Computed values

According to r²SCAN, NaAg3O4 [Pm-3n] has a decomposition energy per O2 released of 0.71 eV per molecule and a first-step weight loss due to O2 release of 7.8 %.
At the r²SCAN+U level, Sr2FeTiO6 [P4/mmm] (remark: the crystal is unstable) shows a decomposition energy per O2 released of 0.91 eV per molecule.
According to r²SCAN, Tl4MnRu3O14 [R-3m] has a decomposition energy per O2 released of 1.23 eV per molecule and a first-step weight loss due to O2 release of 0.7 %.
At the r²SCAN+U level, Ba2NiNbO6 [R-3m] (remark: the crystal is unstable) shows a decomposition energy per O2 released of -0.04 eV per molecule.
At the r²SCAN+U level, LiAg3W2O8 [Pnnm] (remark: the crystal is unstable) shows a decomposition energy per O2 released of 1.15 eV per molecule.
At the r²SCAN level, Ba6La3Cu6Ta3O25 [Cmmm] (remark: the crystal is unstable) shows a decomposition energy per O2 released of 0.97 eV per molecule.
According to r²SCAN, BaLaCuTiO6 [P4/mmm] (remark: the crystal is unstable) has a decomposition energy per O2 released of 0.60 eV per molecule.
At the r²SCAN level, CaCu3Pt4O12 [Im-3] (remark: the crystal is unstable) shows a decomposition energy per O2 released of -0.60 eV per molecule.
According to r²SCAN+U, Tl2W3O12 [C2/c] (remark: the crystal is unstable) has a decomposition energy per O2 released of -0.83 eV per molecule.
According to r²SCAN, NaCu3Mn4O12 [Im-3] (remark: the crystal is unstable) has a decomposition energy per O2 released of -0.84 eV per molecule.
According to r²SCAN, YCu3Al4O12 [Im-3] (remark: the crystal is unstable) has a decomposition energy per O2 released of -0.01 eV per molecule.
According to r²SCAN+U, Pd3Ti2Ta2O12 [C2/m] (remark: the crystal is unstable) has a decomposition energy per O2 released of 1.16 eV per molecule.
According to r²SCAN+U, Bi4CrWO12 [C2] (remark: the crystal is unstable) has a decomposition energy per O2 released of -3.84 eV per molecule.
According to r²SCAN+U, Sr9Fe5WO21 [C2/m] (remark: the crystal is unstable) has a decomposition energy per O2 released of 1.44 eV per molecule.
According to r²SCAN, Tl2Ru2O7 [Fd-3m] has a decomposition energy per O2 released of 0.90 eV per molecule and a first-step weight loss due to O2 release of 0.7 %.
According to r²SCAN+U, Na2CoTeO6 [R3] (remark: the crystal is unstable) has a decomposition energy per O2 released of -0.21 eV per molecule.